{"compound": "cubic Co4 Nb1 Pt1", "space_group": "F-43m, no. 216", "system": "(001) biaxial strain, ε = +3%", "method": "PBEsol", "theoretical density [g/cm³]": 11.69, "average nearest-neighbor distance ⟨dNN⟩ [angstrom]": 2.452, "shortest bond length from Co to its first coordination sphere [angstrom]": 2.330, "longest Co bond length in the first coordination shell [angstrom]": 2.418, "ε⊥ (normal to the (001) plane) [%]": -2.550}
{"compound": "orthorhombic B6 C1 Na1", "space_group": "Amm2, no. 38", "system": "(001) biaxial strain, ε = +3%", "method": "rMGGAC", "computed bandgap [eV]": 1.79}
{"compound": "tetragonal Cd1 Co1 O2", "space_group": "P4/mmm, no. 123", "method": "PBEsol", "lowest optical phonon frequency at Γ (imaginary shown as negative) [cm⁻¹]": -164.9}
{"compound": "orthorhombic Pb1 Se1 Sn1 Te1", "space_group": "Pmm2, no. 25", "system": "under uniaxial strain of -1.5% in the [100] direction, other dimensions fixed", "method": "PBEsol", "computed bandgap [eV]": 0.00}
{"compound": "Cu5Al4", "space_group": "I4/mmm", "method": "WC", "density of states N(E) averaged over approximately EF ± 0.2 eV [states/eV per atom]": 0.332}
{"compound": "bromoform (CHBr3)", "space_group": "P63", "system": "at 2 GPa", "method": "HSE06+D3", "computed bandgap [eV]": 4.96}
{"compound": "hexagonal Al1 Ru3 Sn1 Y1", "space_group": "P6₃/mmc, no. 194", "method": "v2-sregTM", "density of states N(E) averaged over approximately EF ± 0.4 eV [states/eV per atom]": 1.108}
{"compound": "monoclinic Cu6 S4 Se3 Te1 V2", "space_group": "Cm, no. 8", "system": "(001) biaxial strain, ε = -0.5%", "method": "r²SCAN", "lattice parameter a [angstrom]": 13.24, "unit-cell edge length b [angstrom]": 7.934, "length of lattice vector c [angstrom]": 7.657, "theoretical density [g/cm³]": 4.848, "average nearest-neighbor distance ⟨dNN⟩ [angstrom]": 2.278, "shortest bond length from Se to its first coordination sphere [angstrom]": 2.339}
{"compound": "Cd2OSe", "space_group": "P4/nmm", "method": "PBEsol", "density of states N(E) averaged over approximately EF ± 0.2 eV [states/eV per atom]": 0.191}
{"compound": "tetragonal Al1 Ge1 O6 Ta1", "space_group": "P4₂nm, no. 102", "system": "+2% strain applied along the [001] axis", "method": "HSE06", "lattice parameter a [angstrom]": 4.489, "length of lattice vector c [angstrom]": 8.944, "theoretical density [g/cm³]": 6.938, "average nearest-neighbor distance ⟨dNN⟩ [angstrom]": 1.911, "shortest bond length from Ge to its first coordination sphere [angstrom]": 1.895, "longest Ge bond length in the first coordination shell [angstrom]": 1.914}
{"compound": "tetragonal Al3 Ca2 Mg1 Ni4", "space_group": "P-4m2, no. 115", "system": "+1.6% strain applied along the [001] axis", "method": "PET-OMAD-S (machine-learned potential)", "atomic volume [Å^3/atom]": 17.0}
{"compound": "Tl2Pd3Se4", "space_group": "Fmmm", "system": "on the lattice of Tl2Ni3Se4", "method": "PBEsol", "average nearest-neighbor distance ⟨dNN⟩ [angstrom]": 2.618, "⟨d⟩ from the Pd site to its 4 NNs [angstrom]": 2.455}